At the DFT-PBEsol level, Mg3BN3 (space group P4/mmm) (+2.4% shear strain between [110] and [001]) shows an E_strained − E_unstrained of 0.409 meV atom⁻¹ and a shear stress of 0.519 GPa. According to DFT (LDA), AuNa4IBrCl (space group P2/m) (-1.6% uniaxial strain along [001]) has a volume of 24.5 A^3/atom. At the evGW0@r2SCAN level, NiCN2 (space group R-3m) (-4.5% biaxial strain in the (0001) plane, other dimensions held) shows a calculated E_gap of 3.02 eV. According to WC, BiSnAu (space group P3m1) has a mean density of states in a window of roughly ±0.2 eV centred on E_F of 0.464 states/eV per atom and a Fermi velocity averaged over the Fermi surface of 10.75 10⁵ m/s.